First-principles data

Formula, System, Method, Remark, Result
dissociation of adsorbed OH into H* and O* on Ir(211) at an O precoverage of 9.1 nm⁻², cell cross-section 1.09 nm^2, r²SCAN+rVV10//rev-vdW-DF2, "not checked against measurements; the layer rearranges into a higher form than its reference, and a lower one may exist; the layer rearranges into a lower form than its reference; the layer has a lower arrangement that the search missed; the search may have missed a lower arrangement of the layer", "reaction energy E_rxn, non-interacting separate adsorbates 0.66 eV"
"Ge(110), with one H on each top Ge atom", "etch step (*Ge)(*GeH)2GeH + F2(g) → (*Ge)(*GeH)2GeF + HF(g) (F2 replacing H), 1.36 nm² cell", RPBE//r²SCAN+rVV10, not checked against measurements, ΔE_rxn with reactants and products at infinite separation -5.74 eV